Simulation summary

1. S-covered Ni(100) at a coverage of 12.5 S atoms/nm², starting from the clean surface, periodic surface cell, 0.96 nm² in area: r²SCAN+rVV10 (remark: a rebuilt layer, which a real surface needn't reach; from a provisional projection; this coverage is unstable against its neighbours, or a lower structure was missed) ICOHP prior to modification, averaged over the intact Ni–Ni back bonds of a lifted surface Ni that ends up bound to 4 added S -1.32 eV, average ICOHP of the intact back bonds to Ni after modification, for a lifted surface Ni atom bonded to 4 added S -0.41 eV